Calculated properties

Formula  Symmetry  System  Theory  Remark  Result
Ge(100)-(2×1) with the dangling bond of each dimer atom saturated by H  -  band of the skeletal bend at N bonded to two C and Hf (mixed with the skeletal bend at Hf bonded to Ge and three N; torsion of CH3 bonded to N; one mode per cell) at the reacting site after the step Ge-H* + Hf(NMe2)4 → Ge-Hf(NMe2)3* + HNMe2, 1.3 nm² per periodic cell  rev-vdW-DF2  not checked against measurements; the product may have lower forms  surface-normal component of the infrared intensity per cell 0.5 km/mol
a-Si₃N₄ with 4.3 NH₂/nm² and 4.3 NH/nm²  -  reaction N-H* + HfCp(NMe2)3 → N-Hf(C5H5)(NMe2)2* + HNMe2 (HfCp(NMe2)3 = (cyclopentadienyl)tris(dimethylamido)hafnium) at a full inhibitor layer of butylamine (bound by BuNH2 → C4H11N*; 1.7 per nm²), cell footprint 1.16 nm², gas pressure set to 10 Pa  transition-state theory on r2SCAN+rVV10  not checked against measurements; a spectator ligand has slipped on or left its metal; an unconfirmed saddle; its edge-sharing tetrahedra may be unusually reactive; one patch of a glass that a learned potential made; the separated products may be too high; the slab has a lower form; with estimated vibrations  log₁₀ of the net reaction rate per surface site (s⁻¹) at 150 °C, side reactions ignored -5.6; log₁₀ of the net reaction rate per surface site (s⁻¹) at 250 °C, side reactions ignored -5.4; log₁₀ of the net reaction rate per surface site (s⁻¹) at 350 °C, side reactions ignored -5.3
amorphous Ga-Zn-O with Ga:Zn = 2:1  -  Ga atom (neighbours O at 1.76, 1.88 and 1.89 Å; nearest metal Ga at 2.88 Å; 1.39 Å from the defect) with the most spin in its sphere at an O vacancy (charge +1; the missing O was bonded to 2 Ga and 1 Zn; nearest metals Ga at 1.4 Å, Ga at 1.8 Å, Zn at 2.6 Å, Ga at 3.5 Å and Zn at 3.6 Å)  LAK on r2SCAN geometries  not checked against measurements; a learned potential made the glass; the isotropic part lacks core polarization; this form is never the stable one in HSE06  isotropic hyperfine coupling a_iso of gallium-69 959 MHz; principal value of A(⁶⁹Ga) with the smallest magnitude 897 MHz; intermediate-magnitude ⁶⁹Ga A-tensor principal component 899 MHz; principal ⁶⁹Ga hyperfine coupling constant of largest magnitude 1080 MHz
gaseous Rh(allyl)3  -  name: tris(allyl)rhodium  B2GP-PLYP-D3(BJ)//ωB97X-D3(BJ)  not checked against measurements; spin-contaminated  VIE 7.92 eV
single Ge-for-W substitution 5.1 Å under the terminating Si plane of tetragonal WSi₂(112)  -  -  RPBE on rescaled rev-vdW-DF2 geometries  the same calculation in rev-vdW-DF2 missed its lab check on pure metals  substitutional formation energy E_form (Ge supplied by solid germanium, W removed to solid tungsten) 3.94 eV
bare Mo(100) following fluorine adsorption, 1.3 × 10¹⁴ cm⁻² F added  -  reaction 1/2 F2(g) → F(surface), 0.79 nm² slab cell  rev-vdW-DF2//r2SCAN+rVV10  r2SCAN+rVV10 missed its lab check; a rebuilt layer, which a real surface needn't reach; r2SCAN+rVV10's magnetism here may be an artefact  integral reaction energy at this coverage, averaged from zero coverage -4.33 eV
gas-phase reaction Al(CH3CH(CH3)O)(CH3)2 + Si(OH)(OSiH3)3 → Al(OSi(OSiH3)3)(CH3)2 + CH3CH(CH3)OH  -  second reactant: a molecular model of a lone silanol; surface modeled: silica  ωB97M-V//ωB97X-D3(BJ)  not checked against measurements; the pair has a much lower bound form, so the molecule may stay on the site instead; the new group bends back onto the metal, which a surface may not allow  heat of reaction ΔH at 298 K -33.2 kJ mol⁻¹; Gibbs free energy change for the reaction at 100 °C and 1 bar -16.5 kJ mol⁻¹; Gibbs free energy change for the reaction at 200 °C and 1 bar -13.3 kJ mol⁻¹; Gibbs free energy change for the reaction at 300 °C and 1 bar -10.3 kJ mol⁻¹; Gibbs free energy change for the reaction at 400 °C and 1 bar -7.5 kJ mol⁻¹
4H-silicon carbide  -  carbon-site beryllium, at the k site of C, total magnetic moment 1 μ_B for q = -1 and 0 μ_B for q = -2  DD-r2SCAN  the same atoms are lower as another defect; such values missed their lab check  structural relaxation energy of the q = -1 state from the atomic positions of the q = -2 state 0.43 eV; Huang-Rhys parameter for charge state -1, from the relaxed geometry of charge state -2 7.0; effective phonon energy ħΩ in charge state -1, along the -1/-2 configuration coordinate 54 meV; structural relaxation energy of the q = -2 state from the atomic positions of the q = -1 state 0.41 eV; Huang-Rhys parameter for charge state -2, from the relaxed geometry of charge state -1 6.9; effective phonon energy ħΩ in charge state -2, along the -1/-2 configuration coordinate 53 meV
gaseous TaF2Cl3  -  name: trichlorodifluorotantalum  ωB97M-V//ωB97X-D3(BJ)  -  contribution of tantalum 5d atomic orbitals to the molecular orbital holding the excess electron in the relaxed anion 67 %; contribution of chlorine 3p atomic orbitals to the molecular orbital holding the excess electron in the relaxed anion 24 %; excess-electron MO fraction outside the free atoms' occupied AO shells (optimized anion) 8 %; RMS radius of the excess-electron orbital in the relaxed anion 1.7 Å
second intermediate in the aqueous cleavage of the Si-Si bond of Si(GeH3)(SiH3)(OH)-SiH3 (a cluster model of SiGe) by OH⁻  -  3 further explicit waters, etchant at 1 mol/L, associative path; at this point: with the bond broken and a new group on the center  B3LYP-D4/C-PCM  -  Si–Si_LG distance (LG: leaving group) 4.102 Å
pseudomorphic Al on monolayer WS2  -  3 monolayers  r2SCAN+rVV10  -  work function (WF) 4.58 eV; nearest-neighbour distance between first-layer atoms and substrate S atoms 2.71 Å; Bader atomic charge averaged over the first layer 0.15 e; size of the outermost atomic layer's Hirshfeld spin moment, per atom 0.00 μ_B
gaseous AlBr2I  -  name: dibromoiodoaluminium  ωB97M-V without VV10//ωB97X-D3(BJ)  -  permanent dipole moment 0.37 D
clean amorphous InGaZnO₄ with adsorbed SiF₄  -  adsorbed as the whole molecule, 0.86 per square nanometre  r2SCAN+rVV10  one small patch, and a learned potential made the glass  shortest bond length between an F atom of the adsorbate and an In atom of the surface 2.30 Å; shortest bond length between an F atom of the adsorbate and an Ga atom of the surface 2.10 Å; shortest bond length between an F atom of the adsorbate and an Zn atom of the surface 1.99 Å; shortest bond length between an Si atom of the adsorbate and an O atom of the surface 1.76 Å; maximum adsorption-induced Si–F bond length change 0.183 Å
cubic AlIr  Pm3̄m  free-standing 1.06 nm thick (110) film, 5 atomic layers thick, top surface covered by an ordered fluorine overlayer at 7.9 atoms nm⁻²  PBEsol + non-self-consistent spin-orbit coupling on rescaled r2SCAN geometries  -  DOS at EF per conductor atom 0.305 states/(eV atom)
HfO₂:In (6.25 cat%) in the monoclinic P21/c phase with compensating V_O on 1.56% of sites  -  film constrained in plane to the (001) net of the polar phase, biaxially strained by +2%, own lowest-energy orientation, alloy modeled by one Hf₃₀In₂O₆₃ SQS  r2SCAN+rVV10  -  density 9.898 g/cm^3; effective polar phonon frequency 343 cm-1
gas-phase oxidative-addition pathway from CuI + SiH₂Cl₂ to Cu(SiH₂Cl)ClI  -  -  ωB97X-D3(BJ)  -  Hirshfeld stockholder charge of the first reactant's copper atom 0.36 e; separation between the Si and Cl atoms of the second reactant's reacting bond 2.04 Å; Si–Cl Mayer bond order in the second reactant (reacting bond) 1.18; Si Hirshfeld charge (reactant 2) 0.35 e